PET-OMat-S (machine-learned potential) run on Ni-Pt-Cu compound NiPt5Cu4 (space group P4/mmm, tetragonal) finished: formation energy per atom = -0.12 eV per atom
rVV10 run on Sn4AtI7 (space group Cm) finished: electron band mass = 0.28 m₀
r2SCAN meta-GGA run on Pd2Pt4Ge3 (palladium platinum germanide) (space group Amm2, orthorhombic), uniaxial [010] strain of +1% finished: DOS within ~0.2 eV of E_F = 0.220 states/eV per atom, strain energy per atom = 0.516 meV per atom, uniaxial stress σ (positive in tension) = 1.091 GPa
DFT-LDA run on r-boron nitride, at a pressure of 6 GPa (remark: doubtful) finished: direction-averaged hole mass m_h (harmonic mean) = 0.864 m₀
DFT-LDA run on Mg-Ag-Zn compound MgAg5Zn2 (space group I4/mmm, tetragonal) (remark: doubtful: the k-mesh, or the interpolation on it, may be too coarse) finished: DOS within ~0.2 eV of E_F = 0.297 states/eV per atom
r²SCAN+D3(BJ) run on C3H5AuClN (space group P21/m), at 1 GPa finished: lowest ω_opt(Γ) (< 0 if imaginary) = 34.60 cm^-1
DFT (PBEsol) run on Hf2TiO (hafnium titanium oxide) (space group Cc, monoclinic) finished: DOS within ~0.2 eV of E_F = 0.426 states/eV per atom, polycrystalline shear modulus in the Voigt-Reuss-Hill approximation = 68.86 GPa, VRH Young's modulus = 180.4 GPa, isotropic Poisson ratio (VRH) = 0.310, longitudinal sound velocity v_l (polycrystalline) = 4.729 km/s, polycrystalline transverse sound velocity = 2.483 km/s
PET-OMAD-S (machine-learned potential) run on Ba2Li3Se2Te2 (space group I4/mmm) finished: volume = 27.0 Å³/atom
r2SCAN meta-GGA run on Ta-W-Cr compound TaW4Cr4 (space group I4/mmm, tetragonal), biaxially strained by -2% in the (001) plane finished: a-axis length = 8.968 Å, lattice constant c = 3.103 Å, theoretical density = 14.96 g/cm3, mean nearest-neighbour distance = 2.581 Å, shortest Ta–neighbor distance in the first coordination shell = 2.657 Å, d_max from Ta to its first coordination shell = 3.103 Å
PET-OMat-S (machine-learned potential) run on Mo-Fe compound MoFe8 (space group I4/mmm, tetragonal) finished: volume = 11.1 Å³/atom
r2SCAN meta-GGA run on W2CoIrSi2 (tungsten cobalt iridium silicide) (space group R-3m, rhombohedral) finished: volume = 15.9 Å³/atom
MACE-MPA-0 (machine-learned potential) run on Pd-Co-Ni compound PdCoNi4 (space group Pmmm, orthorhombic) finished: formation energy per atom = 0.02 eV per atom
PBEsol+SOC run on Fe-Co-Al compound FeCo3Al2 (space group P4/mmm, tetragonal), uniaxial [001] strain of +1% finished: total magnetic moment per atom = 0.85 μB/atom
HSE06 hybrid DFT run on MgCd5Se6 (magnesium cadmium selenide) (space group P-62m, hexagonal), using the Ca5MgSe6 cell parameters finished: mean nearest-neighbour distance = 2.831 Å, average of the 5 shortest interatomic distances from the Cd site = 2.885 Å
HSEsol run on TiSOCl6 (space group P-1), -2% biaxial strain in the (001) plane finished: calculated VBM–CBM gap = 3.55 eV
SevenNet-0 (machine-learned potential) run on Cd2InBiO6 (cadmium indium bismuth oxide) (space group R3, rhombohedral) finished: polycrystalline shear modulus in the Voigt-Reuss-Hill approximation = 45.38 GPa, VRH Young's modulus = 121.4 GPa, elastic tensor component C11 = 210.3 GPa, elastic tensor component C12 = 117.4 GPa, elastic tensor component C13 = 87.17 GPa, elastic tensor component C33 = 149.0 GPa